Pb3O2(OH)2 (P-421c): calculated and measured properties

Density
- experiment: 7.41 g/cm³
- calculated, r2SCAN+rVV10: 7.81 g/cm³
- calculated, vdW-DF-cx: 7.76 g/cm³